formula & space group & method & result \\
\hline
Ca3O2(SO4) & Cmc21 & DFT (r2SCAN) & mean Bader atomic volume of calcium 13.2 Å^3; mean Bader atomic volume of sulfur 3.6 Å^3; mean Bader atomic volume of oxygen 17.1 Å^3 \\
La2Ag3Ga & Pmm2, orthorhombic & DFT (r2SCAN) & mean Bader atomic volume of lanthanum 23.4 Å^3; mean Bader atomic volume of silver 25.2 Å^3; mean Bader atomic volume of gallium 23.4 Å^3 \\